Calculated properties

Compound & Space group & Method & La 5d contribution to N(E$_{F}$) in states per eV per La atom & La 4f contribution to N(E$_{F}$) in states per eV per La atom & Cu 3d contribution to N(E$_{F}$) in states per eV per Cu atom & Zn 3d contribution to N(E$_{F}$) in states per eV per Zn atom \\
\hline
LaCu2Zn10 & Fmmm & r²SCAN & 0.87 & 0.080 & 0.093 & 0.007 \\